DFT results

Calculations on xenon (Xe) in Fmmm, #69 with DD-r2SCANH yield an extinction coefficient at 589 nm of 0.000.

Calculations on As4 S3 Se2 in C2/c, #15 ([100] axis strained by -3.6%, remaining dimensions unchanged) with HSE06+D3(BJ) (remark: doubtful) yield an extinction coefficient at 589 nm of 0.495.

Calculations on Hf7 Si1 in I4/mmm, #139 with GGA-PBEsol (remark: doubtful: two programs disagree under PBEsol) yield an extinction coefficient at 589 nm of 3.493.

With r²SCAN, we obtain for Cd1 S1 Se1 Sn1 in P2/m, #10 (remark: doubtful) an extinction coefficient at 589 nm of 2.347.

With r²SCAN, we obtain for Ga3 Hf2 in Cmcm, #63 (remark: doubtful: two programs disagree under PBEsol) an extinction coefficient at 589 nm of 2.549.

Calculations on Ag4C4N4Te3S in Pm (+1.5% biaxial strain in the (001) plane) with HSE (remark: doubtful) yield an extinction coefficient at 589 nm of 0.000.

Calculations on orthorhombic germanium monosulfide in Pnma, #62 (+1.8% shear, axes [010] and [001]) with rev-vdW-DF2 (remark: doubtful) yield an extinction coefficient at 589 nm of 1.073.

With GGA-PBEsol, we obtain for TaNiGe in P-62m (remark: doubtful: two programs disagree under PBEsol) an extinction coefficient at 589 nm of 2.531.